Computed values

* Cd2SiO4 in #62: HSE06 hybrid DFT (remark: without LO-TO splitting) ω_max(Γ) 929 cm-1